When Na₂ScCoO₄ (P2/m) is calculated with HSE12s, the computed smallest direct gap is 4.660 eV and the hole mass (harmonic mean over directions) is 1.301 m_e. We ran DFT (LDA) on SrGa₂As₂ (R-3m) and found that its volume is 23.6 Å³/atom.